Computed values

According to rev-vdW-DF2, SiHCl3(ads) → SiCl3(ads) + H(ads) on Si-terminated CoSi2(111) at an EtCp precoverage of 3.4 nm⁻² (1.49 nm² of surface per periodic cell) (remark: this method missed its lab check on clean surfaces' barriers; the layer has a lower arrangement that the search missed; the barrier may be too high, as the path starts above the reactants' lowest state; the layer rearranges into a higher form than its reference, and a lower one may exist; the barrier may be too low, as DFT didn't follow the whole path) has an energy barrier for the surface reaction from the adsorbed initial state of 2.26 eV and a transition-state energy referenced to the vapour-phase reactant of 1.84 eV.
According to RPBE//rev-vdW-DF2, N2H4* → 2 NH2* on CO-precovered Ir(111) (7.8 CO/nm²) (1.03 nm² of surface per periodic cell) (remark: the layer rearranges into a higher form than its reference, and a lower one may exist; the saddle is mainly another motion than the bond's breaking) has an energy barrier for the surface reaction from the adsorbed initial state of 0.69 eV, an Ea,rev (from separately adsorbed products) of 1.39 eV and a transition-state energy relative to that on the clean surface, both referenced to the gas phase of 1.21 eV.
According to r²SCAN+rVV10//rev-vdW-DF2, the reaction Ru(CH2CHCHCH2)(PhEt)* → Ru(CH2CHCHCH2)* + PhEt* on Ru(10-15) precovered with 5.9 NH per nm² (1.69 nm² cell, PhEt: ethylbenzene) (remark: the same calculation in rev-vdW-DF2 missed its lab check on clean surfaces' barriers; the layer rearranges into a higher form than its reference, and a lower one may exist; the barrier may be far too high, as the path may not begin at the reactant's lowest pose; the search may have missed a lower arrangement of the layer) has an energy barrier for the surface reaction from the adsorbed initial state of 1.06 eV.
At the rev-vdW-DF2 level, the surface reaction SiH2SiH2SiH2_ads → SiH2SiH2_ads + SiH2_ads on Mo5Si3(110), Si termination (remark: this method missed its lab check; the saddle has no imaginary mode on a rigid slab) shows an energy barrier for the surface reaction from the adsorbed initial state of 0.85 eV.
At the r²SCAN+rVV10//rev-vdW-DF2 level, CH3C(CH2)(CH3)NH2(ads) → CH3C(CH2)2NH2(ads) + H(ads) on the Pt(111) surface (remark: the same calculation in rev-vdW-DF2 missed its lab check) shows an energy barrier for the surface reaction from the adsorbed initial state of 0.61 eV.
At the RPBE//rev-vdW-DF2 level, WOF4(ads) → WF4(ads) + O(ads) on Si-terminated tetragonal WSi2(112), CH3-precovered at 4.8 nm⁻² (1.24 nm² of surface per periodic cell) (remark: the surface itself rearranges; the layer rearranges into a higher form than its reference, and a lower one may exist; a lower path may have been missed; DFT didn't follow the whole path) shows an energy barrier for the surface reaction from the adsorbed initial state of 2.58 eV and a transition-state energy referenced to the vapour-phase reactant of 2.63 eV.
According to RPBE//rev-vdW-DF2, the bond-breaking step HCHO* → HCO* + H* on oxygen-precovered molybdenum (110), 10.7 O nm⁻² (1.12 nm² of surface per periodic cell) (remark: the layer has a lower arrangement that the search missed) has an energy barrier for the surface reaction from the adsorbed initial state of 0.89 eV and a transition-state energy relative to that on the clean surface, both referenced to the gas phase of 0.91 eV.
According to RPBE//rev-vdW-DF2, AlH(CH3)Cl* dissociating to AlH(CH3)* + Cl* on Al/Cu-terminated θ-CuAl2(101) has an energy barrier for the surface reaction from the adsorbed initial state of 0.11 eV and a transition-state energy referenced to the vapour-phase reactant of -0.68 eV.
According to rev-vdW-DF2, MoBr4(ads) → MoBr3(ads) + Br(ads) on Si-terminated tetragonal MoSi2(112), CH3-precovered at 6.5 nm⁻² (1.24 nm² of surface per periodic cell) (remark: this method missed its lab check on clean surfaces' barriers; the surface itself rearranges; the layer rearranges into a higher form than its reference, and a lower one may exist; an adsorbed state may be short-lived; the layer has a lower arrangement that the search missed; may include a further rebuilding of the surface) has an energy barrier for the surface reaction from the adsorbed initial state of 0.72 eV.
At the r²SCAN+rVV10//rev-vdW-DF2 level, Al(CH3)2F* → Al(CH3)2* + F* on D0₂₃-ZrAl3(110), Al-terminated (remark: the same calculation in rev-vdW-DF2 missed its lab check) shows an energy barrier for the surface reaction from the adsorbed initial state of 0.58 eV and a transition-state energy referenced to the vapour-phase reactant of -1.20 eV.
According to r²SCAN+rVV10//rev-vdW-DF2, the reaction Hf(NH3)(Cp)* → Hf(NH3)* + (Cp)* on Hf/N-terminated HfN(100) (remark: the same calculation in rev-vdW-DF2 missed its lab check; only an estimate, as no saddle converged) has an energy barrier for the surface reaction from the adsorbed initial state of 1.77 eV.
At the optB88-vdW//rev-vdW-DF2 level, the reaction Si2Cl6* → 2 SiCl3* on Si-terminated IrSi(011) (axes b < a < c) precovered with 19.1 Ir per nm² (1.57 nm² cell) (remark: the same calculation in rev-vdW-DF2 missed its lab check on clean surfaces' barriers; the surface itself rearranges; DFT didn't follow the whole path; the saddle is mainly another motion than the bond's breaking) shows an energy barrier for the surface reaction from the adsorbed initial state of 0.63 eV.